* La3N2Cl3 in Cmcm: HSE06 calculated bandgap 2.25 eV
* CuInMo2O8 in C2/c: HSE06 calculated bandgap 1.19 eV